HSE06+D3(BJ) predicts that Zr2SiAsTe2 [P-4m2, no. 115] has an E_f of -1.1 eV/atom.
N12 gives AlRh2Ni [P4/mmm, no. 123] an electronic density of states near the Fermi level (within about 0.4 eV) of 0.977 states/eV per atom.
DFT-PBEsol gives In3PAsSb [C222] an E_f of -0.1 eV/atom.
DFT (LDA) predicts that Ge3As4 [I-43d, no. 220] (in the Zr3As4 lattice) has an electronic density of states near the Fermi level (within about 0.4 eV) of 0.336 states/eV per atom.
MACE-MPA-0 (machine-learned potential) predicts that BaRuAs [P4/nmm, no. 129] has a G_VRH of 12.52 GPa, an isotropic Young's modulus in the Voigt–Reuss–Hill (VRH) scheme of 32.80 GPa, a stiffness matrix element C11 of 91.47 GPa, a stiffness matrix element C12 of 23.04 GPa, a stiffness matrix element C13 of 9.36 GPa and a stiffness matrix element C33 of 31.15 GPa.
BEEF-vdW predicts that ScAlWO6 [P-31c, no. 163] has a frequency of the lowest Γ-point optical mode (negative values denote imaginary frequencies) of 102.9 1/cm.
DFT-PBEsol gives CsCa4As3 [P4/mmm, no. 123] a computed minimum vertical band gap of 0.664 eV.
DFT-PBEsol gives AuGaS2 [I-42d, no. 122] an E_f of -0.4 eV/atom.
PET-OMat-S (machine-learned potential) predicts that In2GaPSb2 [P-4m2] has a bulk modulus B of 45 GPa.
PET-MAD-S 1.6 (machine-learned potential) predicts that Li3TaS4 [P-43m] has a G_VRH of 2.88 GPa, an isotropic Young's modulus in the Voigt–Reuss–Hill (VRH) scheme of 7.98 GPa, a stiffness matrix element C11 of 27.33 GPa, a stiffness matrix element C12 of 3.97 GPa, a stiffness matrix element C44 of 0.49 GPa and a Poisson's ratio (Hill) of 0.387.
DFT-PBEsol gives CdHgZn2Se4 [P3m1, no. 156] an E_f of -0.5 eV/atom.
DFT-PBEsol predicts that YTiCu [P4/nmm] has a bulk modulus B of 86 GPa.